Computed values

Crystal & Space group & System & Functional & Result \\
\hline
LiCu3TiTe4 & P-43m & - & WC & calculated E$_{g}$^dir 1.383 eV \\
Ga4AsPSb2 & I-4 & +1.5% uniaxial strain along [100], other dimensions held & B3LYP & calculated E$_{g}$^dir 0.821 eV; total energy per atom referenced to zero strain 1.751 meV/atom; σ$_{uniaxial}$ (tensile > 0) 1.409 GPa \\